{"formula": "Sc2HfAs2", "sg": "P4/mbm", "xc": "DFT (r2SCAN)", "DOS at EF [per eV per atom]": 0.45}
{"formula": "Sc6GaTe5", "sg": "C2/m", "xc": "r2SCAN+rVV10", "DOS at EF [per eV per atom]": 0.55}
{"formula": "Ge5As2Te8", "sg": "P-3m1", "xc": "r2SCAN+rVV10", "DOS at EF [per eV per atom]": 0.004}
{"formula": "Ca2CuGe3", "sg": "Pmm2", "xc": "DFT (r2SCAN)", "DOS at EF [per eV per atom]": 0.27}
{"formula": "Hf2Ni2Ir4B", "sg": "I4/mmm", "xc": "DFT (r2SCAN)", "DOS at EF [per eV per atom]": 0.41}
{"formula": "HT-GePtTi", "xc": "DFT (r2SCAN)", "DOS at EF [per eV per atom]": 0.12}
{"formula": "Rh2V5W", "sg": "Amm2, No. 38", "xc": "DFT (r2SCAN)", "DOS at EF [per eV per atom]": 0.93}
{"formula": "Ga2SbSn", "sg": "I-42d, No. 122", "xc": "r2SCAN+rVV10", "DOS at EF [per eV per atom]": 0.52}